DFT results

Q: What does RPBE ΔSCF on r2SCAN+rVV10 geometries give for a C atom (bonded to H, 2 C and Pt; one of 2 alike) of intact adsorbed Pt(MeCp)Me3 on adsorbate-free Ru(0001) (coverage 0.99 per nm²) (remark: its lab check passed, but had no case like this; partly dissociated, with a bond stretched by over 18%; at best metastable, as a reacted form is lower)?
A: The C 1s binding energy (referenced to the Fermi level, calibrated to one measured line) is 284.23 eV.

Q: What does r2SCAN+rVV10 give for polar Pca2₁ HfO2 with cation-site fractions of 3.12% In and 3.12% Ta (stress-free, one quasi-random Hf30InTaO64 cell, uniform polarization reversal with the polar and spacer layers swapping roles) (remark: not checked against measurements)?
A: The barrier height for polarization switching is 82.0 meV per formula unit, the ΔE(reversed − initial), same dopant site occupancy is -0.3 meV per formula unit and the Ps = ΔP/2 along the c axis is 53.9 μC cm⁻².

Q: What does r2SCAN with a full core hole give for an O atom (neighbours Ga at 1.85 Å (which has 5 O), Zn at 1.91 Å (4 O), In at 2.13 Å (7 O)) in amorphous In-Ga-Zn-O (In:Ga:Zn = 1:2:1) (defect-free, quenched sample 2, 1 eV broadening, energy scale calibrated to ZnO's measured peak) (remark: such values missed their lab check; a learned potential made the glass)?
A: The O K-edge onset energy (σ = 0.25 Mb) is 531.87 eV, the intensity-weighted mean energy of the O K-edge absorption (528–548 eV) is 539.07 eV, the oxygen K-edge absorption peak energy (1st of 4 peaks) is 533.8 eV, the energy position of oxygen K-edge XANES peak 2 of 4 is 538.6 eV, the O K-edge XAS peak energy E_peak (3rd of 4) is 541.9 eV and the O K-edge NEXAFS peak position (4th of 4) is 547.0 eV.

Task: estimate the scalar-relativistic ωB97M-V result for an isolated neutral He–Bi atom pair (lowest electronic state found, relative to the separate atoms) (remark: not checked against measurements; lacks spin-orbit coupling, which matters here).
Answer: E_int at R = 2 Å 1.545 eV, E_int at R = 2.2 Å 0.873 eV, E_int at R = 2.4 Å 0.492 eV, E_int at R = 2.6 Å 0.276 eV, E_int at R = 2.8 Å 0.155 eV and E_int at R = 3 Å 0.086 eV

Task: estimate the HSE06 ΔSCF on r2SCAN+rVV10 geometries result for a C atom (in C9H24HfN3; bonded to 3 H and C; one of 3 alike) of the adsorbed product of the step Hf(NEtMe)4 → Hf(NEtMe)3* + NEtMe* on clean wurtzite ZnO(10-10) (coverage 0.75 per nm²) (remark: its lab check passed, but had no case like this; the product may have lower forms).
Answer: C 1s binding energy (referenced to the vacuum level of the adsorbate-free surface, calibrated to one measured line) 290.10 eV

Task: estimate the LAK on r2SCAN geometries result for an O atom (bonded to 3 In; 2.85 Å from the defect) at interstitial H (charge -1; as a hydroxyl; nearest metals In at 2.7 Å, In at 2.7 Å, In at 3.0 Å, In at 3.3 Å and In at 3.5 Å) in amorphous In-Ga-Zn-O (In:Ga:Zn = 3:1:1) (remark: such values missed their lab check; a learned potential made the glass; it may ionize in a larger cell; metals trap two of the electrons, and in HSE06 such forms are almost never as stable as charge +1).
Answer: C_Q(¹⁷O) 5.01 MHz

Task: estimate the ωB97M-V//ωB97X-D3(BJ) result for MgCl⁺ formation via neutral loss of SH from MgCl(SH)⁺ in the gas phase (remark: not checked against measurements).
Answer: dissociation energy at 0 K 1.59 eV

Q: What does ωB97M-V//PBE0-D3(BJ) give for the gas-phase reaction Ni(CO)4 → Ni(CO)3 + CO (remark: this method missed its lab check; unsure, as CCSD(T) disagrees)?
A: The reaction enthalpy at 298 K is 95.4 kJ mol⁻¹.

Task: estimate the r2SCAN-D4//ωB97X-D3(BJ) (ωB97X-V for some structures) result for the reactant complex of the gas-phase oxidative addition Ru(PhEt) + NH3 → RuH(PhEt)(NH2) (triplet; PhEt: ethylbenzene) (remark: not checked against measurements).
Answer: enthalpy relative to the separated reactants at 298 K -107.0 kJ mol⁻¹

Q: What does HSE06 give for a Ga vacancy near the interface of pseudomorphic Al0.5Ga0.5N on GaN(0001) (6.0 Å into the Al0.5Ga0.5N from interface 2, the N face, (000-1), of GaN against Al0.5Ga0.5N, at a site bonded to 4 N) (remark: one site in one model; this method missed its lab check)?
A: The effective Hubbard correlation energy U of the defect at charge -1 is 0.40 eV.

Task: estimate the r²SCAN result for a Re dopant on a Si site (Re_{Si}) in α-quartz silicon(IV) oxide (net spin 4 μB at charge -1 and 3 μB at charge -2, in a metastable form at charge -2) (remark: the spin is unsure; a lower electronic state was found; one vibration describes it poorly; such values missed their lab check).
Answer: Huang–Rhys factor for lattice relaxation after the charge-state change -2 → -1, evaluated in charge state -1 140, effective vibrational energy ħΩ of the charge -1 state along the -1/-2 configuration coordinate 18 meV, Huang–Rhys factor for lattice relaxation after the charge-state change -1 → -2, evaluated in charge state -2 40, effective vibrational energy ħΩ of the charge -2 state along the -1/-2 configuration coordinate 23 meV and emission bandwidth at 0 K for hole capture by a center of charge -2 0.58 eV

Q: What does rev-vdW-DF2 give for tmeda adsorbed on Si-terminated CoSi2(111) (tmeda: tetramethylethylenediamine) (remark: this method missed its lab check)?
A: The adsorption energy E_ads (negative = bound) is -1.64 eV and the ΔEf (vs. CH4(g), NH3(g), H2(g)) is 4.10 eV.

Q: What does G0W0@r2SCAN + r2SCAN+rVV10 relaxation energies give for a C dopant on a N site (C_{N}) in hexagonal boron nitride (remark: the host's gap may be too narrow; not converged with the cell's size; not checked against measurements)?
A: The charge-state transition level (−/0) referenced to the VBM is 2.90 eV.

Q: What does ωB97M-V/C-PCM//B3LYP-D4 give for the aqueous oxidation of the Ge-Ge bond of Ge(GeH3)F2-GeH3 (a cluster model of germanium) by peracetic acid (3 further explicit waters, etchant at 1 mol/L, multistep oxidation) (remark: this method missed its lab check; the change with temperature is unreliable; ωB97M-V's barriers for Ge and SiGe are far above those from measured etch rates)?
A: The log10(k_Eyring/s⁻¹) per bond at 80 °C with 1 mol/L etchant is -6.8.

Q: What does LAK on r2SCAN geometries give for InP (F-43m) with C on 3.7% of the P sites (7.3×10²⁰ cm⁻³) (periodic array of neutral dopants, at the undoped r2SCAN+rVV10 lattice, no spin-orbit coupling) (remark: not checked against measurements)?
A: The Fermi velocity relative to that of the undoped band, corrected for supercell zone folding is 0.97, the spectral weight of the unfolded band at the Fermi surface is 98 %, the C band character at EF is 3.7 % and the host band weight on the substitution site before doping (at the Fermi surface) is 2.7 %.

Task: estimate the rev-vdW-DF2 result for N adatom on the Mo(110) surface with an initial O areal density of 10.7 nm⁻² (1.12 nm² cell) (remark: this method missed its lab check on clean surfaces; the layer rearranges into a higher form than its reference, and a lower one may exist; the layer has a lower arrangement that the search missed).
Answer: reaction energy of formation from gaseous NH3 and gaseous H2 -0.76 eV and shift in adsorption energy vs. the clean surface (positive if weaker) 0.19 eV

Q: What does scalar-relativistic LDA give for an isolated pair of neutral Sc and Zn atoms (lowest electronic state found, relative to the separate atoms) (remark: not checked against measurements)?
A: The E_int at R = 0.2 Å is 11525.1 eV, the E_int at R = 0.25 Å is 7011.5 eV, the E_int at R = 0.3 Å is 4513.5 eV, the E_int at R = 0.35 Å is 3067.7 eV, the E_int at R = 0.4 Å is 2184.1 eV and the E_int at R = 0.45 Å is 1588.4 eV.

Q: What does transition-state theory on HSE06-D3(BJ)//r2SCAN+rVV10 give for the etch step (*Si)SiH2Cl + H2O(g) → *SiH + SiH2Cl(OH)(g) (H2O breaking the last Si-Si back bond) on Si(111), with one H on each top Si atom (1.15 nm² cell) (remark: r2SCAN+rVV10 missed its lab check on barriers)?
A: The base-10 logarithm of the forward rate per unoccupied site in s⁻¹, from the gas at 1 Torr, 25 °C is -17.7, the base-10 logarithm of the forward rate per unoccupied site in s⁻¹, from the gas at 1 Torr, 250 °C is -9.1, the base-10 logarithm of the forward rate per unoccupied site in s⁻¹, from the gas at 1 Torr, 600 °C is -4.4, the log10 of the surface reaction rate constant in s⁻¹ at 25 °C, from the adsorbed state is -11.2 and the log10 of the surface reaction rate constant in s⁻¹ at 250 °C, from the adsorbed state is -1.7.

Task: estimate the r2SCAN with half a core hole result for an O atom (neighbours Ga at 1.87 Å (which has 4 O), Zn at 1.88 Å (3 O), Zn at 1.91 Å (4 O); 2.86 Å from the defect) at an O vacancy (charge +2; the missing O was bonded to 2 In and 2 Zn; nearest metals In at 2.4 Å, Zn at 2.5 Å, Zn at 2.5 Å, In at 2.7 Å and Zn at 3.0 Å) in amorphous In-Ga-Zn-O (In:Ga:Zn = 5:1:3) (remark: such values missed their lab check; a learned potential made the glass).
Answer: oxygen K-edge absorption threshold shift ΔE relative to the same atom in the absence of the defect -0.05 eV and ΔE_centroid (O K-edge XAS, relative to the same atom without the defect) 0.04 eV

Task: estimate the rev-vdW-DF2 result for Pd(C5H7O2)2(cr) (molecular crystal, space group P21/c, 2 formula units per primitive cell) (remark: this method missed its lab check on differences between like compounds; this functional's sublimation energies depend on the pseudopotentials).
Answer: static-lattice sublimation energy 126.8 kJ mol⁻¹, ΔH_sub(298 K) 120.7 kJ mol⁻¹, rigid-molecule static sublimation energy (in-crystal molecular geometry) 135.1 kJ mol⁻¹ and energy change on relaxing an isolated molecule from its crystal geometry -8.3 kJ mol⁻¹

Q: What does r²SCAN give for ScRuGe (P-62m) (r2SCAN structure)?
A: The mean Fermi velocity vF is 4.58 ×10⁵ m/s.

Q: What does optB88-vdW//rev-vdW-DF2 give for scission of SiF2CH3* into SiFCH3* and F* on Si-terminated MnP-type RhSi(011) (cell axes ordered b < a < c) (remark: not checked against measurements)?
A: The surface reaction energy ΔE, each adsorbate in its own cell is -0.45 eV.

Q: What does LDA give for multilayer MoS2 with 5 layers in AbA–BcB–AbA–BcB–AbA registry (sites lettered from the bottom, anions in capitals) (remark: not checked against measurements)?
A: The ⟨φ⟩_2 − ⟨φ⟩_1 (layer averages of the electrostatic potential at the atoms, numbered from the lowest layer) is -66.5 mV, the ⟨φ⟩_3 − ⟨φ⟩_2 (layer averages of the electrostatic potential at the atoms, numbered from the lowest layer) is 78.3 mV, the ⟨φ⟩_4 − ⟨φ⟩_3 (layer averages of the electrostatic potential at the atoms, numbered from the lowest layer) is -78.3 mV and the ⟨φ⟩_5 − ⟨φ⟩_4 (layer averages of the electrostatic potential at the atoms, numbered from the lowest layer) is 66.5 mV.

Q: What does ωB97M-V//ωB97X-D3(BJ) give for the gas-phase ion-pair dissociation e⁻ + PtCl(CO)2 → Pt(CO)2⁺ + Cl⁻ + e⁻ (remark: not checked against measurements)?
A: The minimum energy thermochemically required for the reaction at 0 K is 7.26 eV.

Task: estimate the r2SCAN+rVV10 result for wurtzite Ga0.75Sc0.25N doped with 4.17% Lu on the cation sites (stress-free, one quasi-random Ga34Sc12Lu2N48 cell) (remark: not checked against measurements).
Answer: electromechanical coupling coefficient k_t² 8.9 %

Q: What does scalar-relativistic r2SCAN give for an isolated neutral As–La atom pair (lowest electronic state found, relative to the separate atoms) (remark: not checked against measurements)?
A: The E_int at R = 0.7 Å is 880.2 eV, the E_int at R = 0.8 Å is 528.8 eV, the E_int at R = 0.9 Å is 328.5 eV and the E_int at R = 1 Å is 213.5 eV.

Task: estimate the HISS result for one added water molecule (whole or as two hydroxyls) in amorphous In-Zn oxide (In:Zn = 1:5) (at a site beside a void where it rests at charge 0 as two hydroxyls, with O bonded to Zn at 1.98 Å, Zn at 2.01 Å, In at 2.25 Å, and O bonded to Zn at 1.98 Å, In at 2.24 Å, Fermi level at the conduction band minimum, against water vapour) (remark: a learned potential made the glass; not checked against measurements, and a related check on crystals missed; without dispersion; one site in one model).
Answer: formation energy in charge state 0 -2.05 eV

Task: estimate the optB88-vdW//rev-vdW-DF2 result for Al(C2H5)Cl adspecies on the Al termination of Al3Ta(110) (remark: the same calculation in rev-vdW-DF2 missed its lab check).
Answer: formation energy taking Al(s), CH4(g), HCl(g) and H2(g) as the reference states -0.90 eV

Task: estimate the transition-state theory on optB88-vdW//r2SCAN+rVV10 result for HfCl4 adsorbed on a full inhibitor layer of pentanenitrile (bound by BuCN → C5H8N* + ½ H2; 2.7 per nm²), less one molecule per cell, on clean tungsten (110) surface (1.48 nm² cell, gas at 10 Pa) (remark: not checked against measurements; with estimated vibrations).
Answer: log10 of the equilibrium fractional coverage by the intact molecule at 250 °C, ignoring reactions 0.0

Task: estimate the ωB97M-V/SMD//B3LYP-D4 result for the process HF + Ge(OH)3(OGe(OH)3) → GeF(OH)3 + Ge(OH)4 in the aqueous phase (undissociated molecules at 1 mol/L in pure water, no explicit solvent) (remark: checked against only a few measurements; the continuum hydrates HF too weakly).
Answer: G(products) − G(reactants) at 25 °C -29.3 kJ mol⁻¹ and change in electronic energy on reaction -16.0 kJ mol⁻¹

Task: estimate the ωB97M-V//ωB97X-D3(BJ) result for gaseous GeCl2(PH3) (name: dichloro(phosphine)germanium).
Answer: Cl 3p character of the orbital vacated on vertical ionization 39 %, Ge 4s character of the orbital vacated on vertical ionization 26 %, Ge 4p character of the orbital vacated on vertical ionization 21 %, P 3p character of the orbital vacated on vertical ionization 8 % and RMS radius of the orbital vacated by vertical ionization 2.1 Å

Q: What does r2SCAN+rVV10 give for an isolated Cr adatom on the bare TiN(100) surface (remark: the program warned about an electronic state)?
A: The distance to the closest N atom at the energetically most favorable site is 1.94 Å, the height above the topmost atom of the clean surface at the most stable adsorption site is 1.92 Å, the q_Bader at the most stable adsorption site is 0.14 e and the adatom local spin magnetic moment, magnitude, by Hirshfeld analysis at the energetically most favourable site is 4.13 μB.